DFT results

[RPBE ΔSCF on r²SCAN+rVV10 geometries] bare Ir(111) surface, surface Ir atom (bonded to 9 Ir, and to C of the adsorbate; 0.1 Å above the adsorbate-free surface's top heavy atom; one of 3 alike) beside the adsorbed product of the step Pt(MeCp)Me3 → Pt(MeCp)Me2* + Me*, coverage = 0.98/nm2 (remark: its lab check passed, but had no case like this; the product may have lower forms): Fermi-referenced Ir 4f7/2 XPS binding energy calibrated to a single measured peak = 60.52 eV, Ir 4f7/2 relative binding energy (substrate line set to zero) = -0.29 eV